Computed values

When BaIn4Sb2 [C2/m] is calculated with HSE06, the mean density of states in a window of roughly ±0.4 eV centred on EF is 0.253 states/eV per atom.
When the neutral point defect Vac_Mg (next to 1 Se and 3 Te) in rhombohedral ordered Mg₀.₄Zn₀.₆Se₀.₈Te₀.₂ [R3m, No. 160] (cell size N_atoms = 40) is calculated with BEEF-vdW, the calculated occupied-unoccupied gap is 0.000 eV.
When trigonal ordered Sn₀.₅Ge₀.₂₅Si₀.₂₅(101̄0) [P3̄m1, No. 164] (11.0 Å thick hydrogen-passivated film) is calculated with PBEsol, the electron work function is 4.2 eV.
We ran r2SCAN+SOC on hexagonal LaAg₃Zn₂(101̄0) [P6₃/mmc, No. 194] (slab thickness = 11.8 Å) and found that its calculated band gap is 0.0 eV.